When P42/mnm MnF2(110) on I-42d MgSiAs2(110) is calculated with r2SCAN+rVV10 with HSE06 band edges, the valence offset (film less substrate) is -1.72 eV and the conduction offset (film less substrate) is 1.34 eV.